Simulation summary

Q: What does r2SCAN+rVV10 with HSE06 band edges give for a vertical MgI2/phosphorene heterostructure of monolayers (remark: this method failed a lab check: barrier for holes)?
A: The hole barrier from the lower sheet into the upper is 1.38 eV.

Q: What does r2SCAN+rVV10 with HSE06 band edges give for WSeTe on MoTeS (remark: unreliable, as it has next to no gap; this method failed a lab check: barrier for holes)?
A: The hole barrier from the lower sheet into the upper is -1.30 eV.

Q: What does r2SCAN+rVV10 with HSE06 band edges give for a vertical BiITe/BiOI heterostructure of monolayers (remark: this method failed a lab check: barrier for holes)?
A: The hole barrier from the lower sheet into the upper is -1.02 eV.

Q: What does r2SCAN+rVV10 with HSE06 band edges give for ZrSeS on PdSe2 (remark: this method failed a lab check: barrier for holes)?
A: The hole barrier from the lower sheet into the upper is 0.204 eV.

Task: estimate the r2SCAN+rVV10 with HSE06 band edges result for a vertical WTeS/PtTe2 heterostructure of monolayers (remark: this method failed a lab check: barrier for holes).
Answer: hole barrier from the lower sheet into the upper 1.35 eV

Q: What does r2SCAN+rVV10 with HSE06 band edges give for a vertical SnS2/Bi2Te3 heterostructure of monolayers (remark: this method failed a lab check: barrier for holes)?
A: The hole barrier from the lower sheet into the upper is 1.62 eV.

Task: estimate the r2SCAN+rVV10 with HSE06 band edges result for a vertical WSTe/GeSe heterostructure of monolayers (remark: this method failed a lab check: barrier for holes).
Answer: hole barrier from the lower sheet into the upper -0.309 eV

Task: estimate the r2SCAN+rVV10 with HSE06 band edges result for a vertical PbO/WSe2 heterostructure of monolayers (remark: this method failed a lab check: barrier for holes).
Answer: hole barrier from the lower sheet into the upper 0.218 eV

Task: estimate the r2SCAN+rVV10 with HSE06 band edges result for a vertical LaOI/WTeSe heterostructure of monolayers (remark: this method failed a lab check: barrier for holes).
Answer: hole barrier from the lower sheet into the upper 1.61 eV

Task: estimate the r2SCAN+rVV10 with HSE06 band edges result for Sb2Te2Se on Bi2Te2Se (remark: this method failed a lab check: barrier for holes).
Answer: hole barrier from the lower sheet into the upper -0.457 eV

Q: What does r2SCAN+rVV10 with HSE06 band edges give for a vertical MgPSe3/MgAl2S4 heterostructure of monolayers (remark: this method failed a lab check: barrier for holes)?
A: The hole barrier from the lower sheet into the upper is 0.634 eV.

Task: estimate the r2SCAN+rVV10 with HSE06 band edges result for GeH on MgAl2Se4 (remark: this method failed a lab check: barrier for holes).
Answer: hole barrier from the lower sheet into the upper -0.230 eV

Task: estimate the r2SCAN+rVV10 with HSE06 band edges result for InOCl on arsenene (remark: this method failed a lab check: barrier for holes).
Answer: hole barrier from the lower sheet into the upper 2.98 eV

Task: estimate the r2SCAN+rVV10 with HSE06 band edges result for a vertical CdBr2/CdI2 heterostructure of monolayers (remark: this method failed a lab check: barrier for holes).
Answer: hole barrier from the lower sheet into the upper 1.29 eV

Task: estimate the r2SCAN+rVV10 with HSE06 band edges result for a vertical MoTeS/ZrNCl heterostructure of monolayers (remark: this method failed a lab check: barrier for holes).
Answer: hole barrier from the lower sheet into the upper -1.16 eV

Task: estimate the r2SCAN+rVV10 with HSE06 band edges result for a vertical YOBr/SnS2 heterostructure of monolayers (remark: this method failed a lab check: barrier for holes).
Answer: hole barrier from the lower sheet into the upper 0.646 eV

Task: estimate the r2SCAN+rVV10 with HSE06 band edges result for a vertical InSe/PtTeSe heterostructure of monolayers (remark: this method failed a lab check: barrier for holes).
Answer: hole barrier from the lower sheet into the upper 0.850 eV

Q: What does r2SCAN+rVV10 with HSE06 band edges give for MoSi2N4 on GeS (remark: this method failed a lab check: barrier for holes)?
A: The hole barrier from the lower sheet into the upper is 0.515 eV.

Q: What does r2SCAN+rVV10 with HSE06 band edges give for a vertical WSe2/SnS2 heterostructure of monolayers (remark: this method failed a lab check: barrier for holes)?
A: The hole barrier from the lower sheet into the upper is -2.09 eV.

Q: What does r2SCAN+rVV10 with HSE06 band edges give for WSeTe on ZrSe2 (remark: unreliable, as it has next to no gap; this method failed a lab check: barrier for holes)?
A: The hole barrier from the lower sheet into the upper is -0.961 eV.

Q: What does r2SCAN+rVV10 with HSE06 band edges give for a vertical AlOCl/SiH heterostructure of monolayers (remark: this method failed a lab check: barrier for holes)?
A: The hole barrier from the lower sheet into the upper is 3.33 eV.

Task: estimate the r2SCAN+rVV10 with HSE06 band edges result for a vertical HfS3/HfSSe heterostructure of monolayers (remark: this method failed a lab check: barrier for holes).
Answer: hole barrier from the lower sheet into the upper 0.378 eV

Q: What does r2SCAN+rVV10 with HSE06 band edges give for a vertical WSTe/SnSb2Te4 heterostructure of monolayers (remark: this method failed a lab check: barrier for holes)?
A: The hole barrier from the lower sheet into the upper is -0.285 eV.

Q: What does r2SCAN+rVV10 with HSE06 band edges give for a vertical WSeS/W0.25Mo0.75Se2 heterostructure of monolayers (remark: this method failed a lab check: barrier for holes)?
A: The hole barrier from the lower sheet into the upper is 0.357 eV.

Task: estimate the r2SCAN+rVV10 with HSE06 band edges result for a vertical ZrSeS/PtSe2 heterostructure of monolayers (remark: this method failed a lab check: barrier for holes).
Answer: hole barrier from the lower sheet into the upper 0.340 eV

Task: estimate the r2SCAN+rVV10 with HSE06 band edges result for a vertical antimonene/PbI2 heterostructure of monolayers (remark: this method failed a lab check: barrier for holes).
Answer: hole barrier from the lower sheet into the upper -1.91 eV

Q: What does r2SCAN+rVV10 with HSE06 band edges give for MoSeTe on PtSe2 (remark: this method failed a lab check: barrier for holes)?
A: The hole barrier from the lower sheet into the upper is -0.700 eV.

Task: estimate the r2SCAN+rVV10 with HSE06 band edges result for a vertical HfNCl/CdI2 heterostructure of monolayers (remark: this method failed a lab check: barrier for holes).
Answer: hole barrier from the lower sheet into the upper 0.827 eV

Q: What does r2SCAN+rVV10 with HSE06 band edges give for a vertical Bi2Te2S/PtSe2 heterostructure of monolayers (remark: this method failed a lab check: barrier for holes)?
A: The hole barrier from the lower sheet into the upper is -0.210 eV.

Q: What does r2SCAN+rVV10 with HSE06 band edges give for a vertical CH/phosphorene heterostructure of monolayers (remark: this method failed a lab check: barrier for holes)?
A: The hole barrier from the lower sheet into the upper is 0.0286 eV.

Task: estimate the r2SCAN+rVV10 with HSE06 band edges result for a vertical BN/WSi2N4 heterostructure of monolayers (remark: this method failed a lab check: barrier for holes).
Answer: hole barrier from the lower sheet into the upper 1.02 eV

Task: estimate the r2SCAN+rVV10 with HSE06 band edges result for a vertical LaOCl/MoTeS heterostructure of monolayers (remark: this method failed a lab check: barrier for holes).
Answer: hole barrier from the lower sheet into the upper 1.81 eV